First-principles data

When Mn2Fe2Hg9 [I-43m] is calculated with PBE, the average volume per atom is 20 Å^3/atom. We ran PET-OMat-S (machine-learned potential) on MgCd2O3 [P3m1] and found that its average volume per atom is 15 Å^3/atom. We ran PBE+U on orthorhombic CsRbVF6 [Cmcm, orthorhombic] and found that its average volume per atom is 19 Å^3/atom. When tetragonal Ge4SSe3 [P4/mmm, tetragonal] is calculated with PET-OMAD-S (machine-learned potential), the average volume per atom is 21 Å^3/atom. When rhombohedral AlV3O6 [R3, rhombohedral] (+1.2% axial strain in the [0001] direction) is calculated with SevenNet-0 (machine-learned potential), the average volume per atom is 10 Å^3/atom. We ran PET-MAD-S 1.6+D3(BJ) (machine-learned potential) on tetragonal In5GaSb6 [P-4m2, tetragonal] and found that its average volume per atom is 33 Å^3/atom. We ran MACE-MPA-0 (machine-learned potential) on trigonal WMoN2 [P-3m1, trigonal] and found that its average volume per atom is 10 Å^3/atom. When tetragonal WMoO6 [I4/mmm, tetragonal] (at 5 GPa) is calculated with MACE-MPA-0 (machine-learned potential), the average volume per atom is 14 Å^3/atom.